SrMgGe$_{3}$ (space group Cmcm) by r²SCAN => formation energy -0.35 eV/atom
PmPdSb (space group F$\bar{4}$3m) by r2SCAN+rVV10 => density of states effective mass for electrons 2.2 m_e, effective density of states in the conduction band at 300 K 8.3e+19 cm^-3, energy separation to the next conduction band 1.94 eV, effective mass (holes) 0.23 m_e, density-of-states mass m$_{d}$* for holes 0.66 m_e, VB effective density of states at 300 K 1.3e+19 cm^-3
KNaRe$_{2}$O$_{8}$ (space group C2/m) by r²SCAN => distance to the convex hull 50 meV atom⁻¹, cohesive energy (E$_{coh}$) 5.28 eV/atom, ρ 4.70 g/cm^3, formation enthalpy with spin-orbit coupling -1.957 eV/atom
TiIrPtGa (space group I$\bar{4}$m2) by r²SCAN (remark: metallic, and in good metals electrons carry most of the heat) => B/G 2.47, longitudinal elastic wave velocity (v$_{l}$) 5.02 km s⁻¹, sound velocity v$_{T}$ (shear mode) 2.57 km s⁻¹, v$_{m}$ 2.88 km s⁻¹, θ$_{Debye}$ 351 K, glass limit of κ$_{lat}$ 0.95 W m⁻¹ K⁻¹
K$_{2}$InGaO$_{4}$ (space group I$\bar{4}$) by r²SCAN => electron effective mass 0.40 m_e
alpha-La$_{2}$W$_{2}$O$_{9}$ by r2SCAN shifted to the HSE06 gap => lowest photon energy with direct absorption coefficient α$_{dir}$ ≥ 1 μm⁻¹ 4.73 eV, calculated offset of the absorption onset above the band gap 0.23 eV, lowest photon energy with direct absorption coefficient α$_{dir}$ ≥ 10 μm⁻¹ 5.09 eV, optical absorption coefficient for vertical transitions at a wavelength of 589 nm 0.00 per μm, ideal PCE at 0.5 μm absorber thickness (direct transitions only) 0.0 %
C$_{10}$H$_{15}$Br$_{2}$Cl$_{3}$O (space group P2$_{1}$) by r2SCAN+rVV10 => bandgap pressure coefficient α$_{P}$ -65.1 meV/GPa, calculated V(dE_g/dV) 0.75 eV, calculated hydrostatic deformation potential of the lowest direct gap (dE/d ln V) 0.46 eV, K 11.5 GPa
Tl$_{3}$AgI$_{5}$ (space group P$\bar{6}$2c) by r2SCAN+rVV10 => number of 6s electrons per thallium atom in filled states 2.0, normalized first moment of the occupied Tl 6s projected density of states about the VBM -4.30 eV, number of 6p electrons per thallium atom in filled states 1.0, number of 4d electrons per silver atom in filled states 9.9, normalized first moment of the occupied Ag 4d projected density of states about the VBM -2.88 eV, number of 5p electrons per iodine atom in filled states 5.2
C$_{20}$H$_{26}$Cl$_{4}$F$_{2}$N$_{8}$P$_{4}$ (space group P$\bar{1}$) by r2SCAN+rVV10 => ΔE(VB1–VB2) 0.00 eV
Ag$_{2}$ZrBr$_{6}$ (space group R$\bar{3}$) by r2SCAN+rVV10 => distance to the convex hull 6 meV atom⁻¹, cohesive energy (E$_{coh}$) 3.42 eV/atom, ρ 5.13 g/cm^3
CuInSb$_{2}$Se$_{5}$ (space group Cmc2$_{1}$) by r2SCAN+rVV10 => principal component of the electric field gradient at the copper site -1.89 ×10²¹ V/m², Cu-site field-gradient asymmetry parameter 0.06, Cu quadrupolar coupling magnitude 10.1 MHz, highest Cu NQR frequency 5.03 MHz, principal component of the electric field gradient at the indium site 9.88 ×10²¹ V/m², In-site field-gradient asymmetry parameter 0.39
Cu$_{3}$AmTe$_{3}$ (space group R$\bar{3}$) by r²SCAN => (ρλ)_max (worst transport axis) 41.7 ×10⁻¹⁶ Ω m², degree of transport spin polarisation 50 %
Er(NO3)3 (space group P21/c) by r2SCAN+rVV10 => electron effective mass 4.10 m_e
Y$_{4}$RuAu (space group C2/c) by r²SCAN => bare conduction-electron plasma energy E$_{p}$ 2.16 eV, smallest principal Drude plasma energy ħω_p 2.01 eV, first (lowest) plasmon energy 11.78 eV, plasmonic quality factor −ε$_{1}$/ε$_{2}$ at 633 nm 0.06, fraction of incident sunlight absorbed by an opaque specimen 45 %, fraction of daylight transmitted by a 10-nm-thick film 32 %
FeAuSb$_{6}$ (space group C2/m) by r2SCAN+rVV10 => number of 5p electrons per antimony atom in filled states 3.3, centroid of the occupied Sb 5p PDOS (E$_{F}$ = 0) -3.63 eV
ZnGe(SO$_{4}$)$_{3}$ (space group R3c) by r²SCAN => number of 3d electrons per zinc atom in filled states 10, normalized first moment of the occupied Zn 3d projected density of states about the VBM -3.55 eV, number of 4s electrons per germanium atom in filled states 0.6, normalized first moment of the occupied Ge 4s projected density of states about the VBM -10.70 eV, number of 4p electrons per germanium atom in filled states 1.1, normalized first moment of the occupied Ge 4p projected density of states about the VBM -7.82 eV
Sr$_{3}$ScRu$_{2}$O$_{9}$ (space group P$\bar{3}$m1), 99Ru Mössbauer spectrum by r²SCAN => Ru isomer shift relative to Ru metal -0.09 mm/s, electric quadrupole interaction parameter eQV_zz for ruthenium -0.03 mm/s
Ba$_{3}$InSb$_{2}$O$_{9}$ (space group P$\bar{3}$m1) by r²SCAN => ε′(633 nm) 0.98, dielectric loss factor ε″ at 633 nm wavelength 1.3
CsKMnI4 (space group P21/m) by HSE06 => calculated E$_{g}$^dir 4.47 eV, calculated electronic band gap E$_{g}$ with SOC included 4.28 eV
C$_{24}$H$_{30}$CdN$_{4}$O$_{10}$S$_{2}$ (space group C2) by r2SCAN+rVV10 shifted to the HSE06 gap => refractive index extrapolated to infinite wavelength 1.70, high-frequency dielectric constant 2.89, index of refraction at 589 nm 1.73, long-wavelength birefringence 0.166, birefringence (λ = 589 nm) 0.188, V-number 32
ZrTiGe (space group P$\bar{6}$2m) by r²SCAN => modulus of rigidity 84.3 GPa, modulus of elasticity in tension 210 GPa, Poisson's coefficient ν 0.25, ρ 6.47 g/cm^3, K 138 GPa, universal anisotropy index A^U 0.41
Mn$_{2}$TeSe$_{2}$ (space group Immm) by r²SCAN => N_3d(E$_{F}$) of Mn in states/(eV·Mn atom) 0.14, N_5s(E$_{F}$) of Te in states/(eV·Te atom) 0.008, N_5p(E$_{F}$) of Te in states/(eV·Te atom) 0.71, N_4p(E$_{F}$) of Se in states/(eV·Se atom) 0.43
Pd$_{8}$Si$_{2}$Sb (space group C2/m) by r²SCAN => volume 15.3 Å³ per atom
ScHf$_{5}$P$_{6}$ (space group C2/m) by r²SCAN => bulk modulus B 143 GPa
C$_{13}$H$_{13}$BrN$_{2}$O$_{5}$ (space group P2$_{1}$) by r2SCAN + SOC => valence-band spin-splitting energy 0.00 meV, conduction-band spin splitting 0.00 meV
TiGaGe (space group Cmcm) by r²SCAN => ε′(633 nm) 9.9, dielectric loss factor ε″ at 633 nm wavelength 23
U2AmO6 (space group P2) by r2SCAN+U => shortest U–O distance 2.13 Å, shortest Am–O distance 2.38 Å
UFeAl (space group Amm2) by r²SCAN => calculated electronic band gap E$_{g}$ with SOC included 0.00 eV
Ca$_{5}$Pd$_{6}$Si$_{6}$ (space group Im$\bar{3}$m) by r²SCAN => volume 19.2 Å³ per atom
Mg4Cu2Ga3 (space group C2/m) by r²SCAN => imaginary dielectric function ε$_{2}$ (interband only) at 3 eV 14, imaginary dielectric function ε$_{2}$ (interband only) at 5 eV 3.4
Fr$_{2}$CuMnS$_{4}$ (space group Fddd) by r2SCAN+rVV10 => electron effective mass 1.10 m_e
SrNb$_{3}$O$_{7}$N (space group Cm) by r²SCAN => formation energy -2.74 eV/atom